Crystal  System  Theory  Remark  Nuclear quadrupole coupling constant C_Q of ¹⁷O [MHz]
low-density amorphous InGaZnO4 (5.53 g/cm³)  O atom (bonded to 3 In and 1 Zn at 1.96 to 2.30 Å), melt-quench model no. 1, without defects  HSE06 on r2SCAN geometries  such values missed their lab check; a learned potential made the glass  3.35